DFT results

Within harmonic transition-state theory on r²SCAN+rVV10//rev-vdW-DF2, the elementary step RhCl(PF3)2* + B* ⟶ Rh(PF3)2* + BCl* on B-precovered Rh(211) at 11.2 B per nm² (surface cell area 1.78 nm²) (remark: the same calculation in rev-vdW-DF2 missed its lab check on clean surfaces' barriers; the surface itself rearranges; a bond is so stretched that an adsorbate may be little more than its pieces; it may split as it lands; the slab's lower magnetic state isn't used; may be too fast, as any rise to the separated fragments isn't counted) is found to have a log10 of the forward rate coefficient in s⁻¹ per surface site at 200 °C, for unit coverages of the reactants of 1.0, a log10 of the forward rate coefficient in s⁻¹ per surface site at 300 °C, for unit coverages of the reactants of 3.1 and a log10 of the forward rate coefficient in s⁻¹ per surface site at 400 °C, for unit coverages of the reactants of 4.6.
the reaction IrCp(CO)2* → Ir(CO)2* + (Cp)* on Ir(111) precovered with 1.9 (Cp) per nm² (surface cell area 1.61 nm²) was studied in harmonic transition-state theory on RPBE//rev-vdW-DF2 (remark: an adsorbate's ring lies on the surface, and has nearly left its metal; the layer has a lower arrangement that the search missed; may be too fast, as any rise to the separated fragments isn't counted), where its log₁₀ of the forward rate constant kf (s⁻¹) at 200 °C equals 8.3, its log₁₀ of the forward rate constant kf (s⁻¹) at 300 °C equals 9.3 and its log₁₀ of the forward rate constant kf (s⁻¹) at 400 °C equals 10.0.
scission of surface-bound CH2C(N)NC into surface-bound CH2CN and CN on the Al/Ru termination of RuAl(110) was studied in harmonic transition-state theory on optB88-vdW//rev-vdW-DF2 (remark: the same calculation in rev-vdW-DF2 missed its lab check on barriers), where its log₁₀ of the forward rate constant kf (s⁻¹) at 200 °C equals 5.6, its log₁₀ of the forward rate constant kf (s⁻¹) at 300 °C equals 7.2, its log₁₀ of the forward rate constant kf (s⁻¹) at 400 °C equals 8.3 and its common logarithm of the rate constant of the back reaction in s⁻¹ per site, at 300 °C and unit coverages equals 5.9.
Within harmonic transition-state theory on RPBE//rev-vdW-DF2, the surface reaction N2O_ads → NO_ads + N_ads on Mo(110) with 1.8 × 10¹⁴ cm⁻² of preadsorbed CH2CHCHCH2 (surface cell area 1.12 nm²) (remark: the layer rearranges into a higher form than its reference, and a lower one may exist; an adsorbed state may be short-lived; it may split as it lands; the layer has a lower arrangement that the search missed) is found to have a log₁₀ of the forward rate constant kf (s⁻¹) at 200 °C of 8.7, a log₁₀ of the forward rate constant kf (s⁻¹) at 300 °C of 9.5 and a log₁₀ of the forward rate constant kf (s⁻¹) at 400 °C of 10.0.
the reaction Ru(CH3)(Cp)* → Ru(Cp)* + CH3* on Ru(0001) was studied in harmonic transition-state theory on RPBE//rev-vdW-DF2 (remark: an adsorbate's ring lies on the surface, and has nearly left its metal; the barrier may be far too high, as the top wasn't joined to the reactant; no saddle, as the path falls straight to the products), where its log₁₀ of the forward rate constant kf (s⁻¹) at 200 °C equals 12.2, its log₁₀ of the forward rate constant kf (s⁻¹) at 300 °C equals 12.2 and its log₁₀ of the forward rate constant kf (s⁻¹) at 400 °C equals 12.1.
the reaction Al(Me-amd)* → Al* + Me-amd* on Al/Cu-terminated θ-CuAl2(101) (Me-amd: N,N'-dimethylacetamidinate) was studied in harmonic transition-state theory on optB88-vdW//rev-vdW-DF2 (remark: the same calculation in rev-vdW-DF2 missed its lab check on barriers), where its log₁₀ of the forward rate constant kf (s⁻¹) at 200 °C equals 6.3, its log₁₀ of the forward rate constant kf (s⁻¹) at 300 °C equals 7.3, its log₁₀ of the forward rate constant kf (s⁻¹) at 400 °C equals 8.0 and its common logarithm of the rate constant of the back reaction in s⁻¹ per site, at 300 °C and unit coverages equals 8.9.
the surface reaction SiHCl3* → SiHCl2* + Cl* on silicon-terminated CoSi2(111) precovered with 1.3 iPr-amd/nm² (1.49 nm² cell, iPr-amd: N,N'-diisopropylacetamidinate) was studied in harmonic transition-state theory on rev-vdW-DF2 (remark: this method missed its lab check on clean surfaces' barriers), where its log₁₀ of the forward rate constant kf (s⁻¹) at 200 °C equals 2.1, its log₁₀ of the forward rate constant kf (s⁻¹) at 300 °C equals 3.8, its log₁₀ of the forward rate constant kf (s⁻¹) at 400 °C equals 5.0, its common logarithm of the rate constant of the back reaction in s⁻¹ per site, at 300 °C and unit coverages equals -4.4 and its log₁₀ of the reaction probability per gas-surface collision at 300 °C, without blocking by the layer equals -9.0.
Within harmonic transition-state theory on optB88-vdW//rev-vdW-DF2, the reaction SiBrCH3* → SiCH3* + Br* on Si-terminated HfSi(210) (axes b < c < a) (remark: the same calculation in rev-vdW-DF2 missed its lab check on barriers; only an estimate, as no saddle converged) is found to have a log₁₀ of the forward rate constant kf (s⁻¹) at 200 °C of 12.1, a log₁₀ of the forward rate constant kf (s⁻¹) at 300 °C of 12.2, a log₁₀ of the forward rate constant kf (s⁻¹) at 400 °C of 12.3 and a common logarithm of the rate constant of the back reaction in s⁻¹ per site, at 300 °C and unit coverages of 12.7.
Within harmonic transition-state theory on r²SCAN+rVV10//rev-vdW-DF2, the reaction NiCp(NO)* → Ni(Cp)* + NO* on Al/Ni-terminated NiAl(110) precovered with 10.7 H per nm² (surface cell area 0.94 nm²) (remark: the same calculation in rev-vdW-DF2 missed its lab check on clean surfaces' barriers; the layer rearranges into a higher form than its reference, and a lower one may exist; the barrier may be too high, as the path starts above the reactants' lowest state; may be too fast, as any rise to the separated fragments isn't counted) is found to have a log₁₀ of the forward rate constant kf (s⁻¹) at 200 °C of 2.6, a log₁₀ of the forward rate constant kf (s⁻¹) at 300 °C of 4.4 and a log₁₀ of the forward rate constant kf (s⁻¹) at 400 °C of 5.7.